DFT results

RhPt2Ni5 (space group I4/mmm) by r²SCAN+rVV10 => density of states within about 0.4 eV of the Fermi level 1.116 states/eV per atom, spin polarisation near the Fermi level -56.02 %, largest spin moment on one atom 0.971 μB
Mn2Cr3AlSe8 (space group R-3m) by HSE => theoretical widest gap near the Fermi level 1.166 eV, theoretical gap between filled and empty levels 1.166 eV, largest spin moment on one atom 4.508 μB
Sn₂Ge₇Si₇ (space group Pm), Pb_Sn (next to 3 Ge and 1 Si), 1 in 4 by GGA-PBEsol => theoretical gap between filled and empty levels 0.000 eV
TaCuZn₂ (space group P4mm) by r²SCAN+D3(BJ) => density of states within about 0.2 eV of the Fermi level 0.375 states/eV per atom, mean Fermi velocity 6.876 10⁵ m/s
SrPdSb (space group I4₁md), Va_Sr⁰, 30-atom cell, from the pure elements by SG4 (remark: doubtful: it includes the strain energy of another functional's geometry) => formation energy 4.10 eV
Mn₂Hg₅ (space group P4/mbm) by HSEsol => magnetic moment 1.26 μB per atom
ZrTiCu2Si4 (space group P4mm), neutral Ti vacancy, 32-atom cell by GGA-PBEsol => density of states within about 0.4 eV of the Fermi level 0.416 states/eV per atom
CuZnAs (space group F4̄3m) by GGA-PBEsol => lowest optical phonon at the zone centre (negative if imaginary) 131.6 cm⁻¹
Mg₂NiSO₃ (space group Amm2) by r²SCAN => density 4.022 g/cm³, mean distance to the nearest neighbour 1.991 Å, lattice constant a 2.955 Å, lattice constant b 9.067 Å, lattice constant c 5.774 Å, mean distance from O to its 4 nearest neighbours 2.039 Å
ZrNbFe₂P₂ (space group Pmn2₁) by SCAN (remark: doubtful: it includes the strain energy of another functional's geometry) => formation energy -0.91 eV per atom
WCuAl (space group P3₁12), (0001) surface, 4.2 Å film by r²SCAN+SOC => density of states within about 0.2 eV of the Fermi level 0.890 states/eV per atom
Mn₂CoIn (space group F4̄3m) by PBEsol+DMFT => largest lasting moment of a d shell in the paramagnet 3.272 μB, largest instantaneous moment of a d shell 3.493 μB